First-principles data

## antifluorite sodium oxide, temperature: 300, grain: 20, mass of: Na, mass: 6.9
Boltzmann equation in the hybrid HSE06, with Na's mass set to 6.9 results
off-diagonal share of the phonon thermal conductivity at 300 K in an HSE06 BTE calculation with the mass of one atomic species changed: 4.69 %
relative contribution of four-phonon processes to the scattering of heat-carrying modes at 300 K, from the HSE06 Boltzmann transport equation with the atomic mass of one element modified: 13.0 %
MFP above which phonons carry half of the heat at 300 K (HSE06 Boltzmann transport, mass of one element altered): 8.6 nm
lattice thermal conductivity along the a axis at 300 K from the Boltzmann transport equation using HSE06, with the mass of one element altered: 10.89 W m⁻¹ K⁻¹
κph,b (300 K, HSE06 BTE, modified mass for one atomic species): 10.89 W m⁻¹ K⁻¹
c-axis κL at 300 K (HSE06, phonon BTE, one element's mass modified): 10.89 W m⁻¹ K⁻¹